First-principles data

Within r2SCAN + harmonic transition-state theory, an O vacancy near the interface of amorphous HfO2 on amorphous InGa3Zn2O8 (0.1 Å into the amorphous HfO2 from interface 2, total charge +2, reaction: H in the O vacancy + H on a nearby anion → the vacancy + H2) (remark: one path at one site in one model; the reactants have a lower arrangement; only H's modes are counted; no tunnelling; not checked against measurements) is found to have a k$_{H}$/k$_{D}$ for the forward reaction at 125 °C of 2.8 and a k$_{H}$/k$_{D}$ for the forward reaction at 400 °C of 1.9.
an N(Si)2 dangling-bond defect near the interfaces of Si$_{3}$N$_{4}$ with the polar faces of Al$_{0.25}$Ga$_{0.75}$N (2.7 Å into the amorphous Si3N4 from interface 1, the metal face, (0001), of Al0.25Ga0.75N against Si3N4, total charge 0, reaction: N• + H2 → N-H + H) was studied in r2SCAN + harmonic transition-state theory (remark: one path at one site in one model; the released atom ends up bonded, not free; only H's modes are counted; no tunnelling; not checked against measurements), where its k$_{H}$/k$_{D}$ for the forward reaction at 125 °C equals 1.6, its k$_{H}$/k$_{D}$ for the forward reaction at 400 °C equals 1.6, its H/D KIE for the reverse step at 125 °C equals 2.5 and its H/D KIE for the reverse step at 400 °C equals 1.9.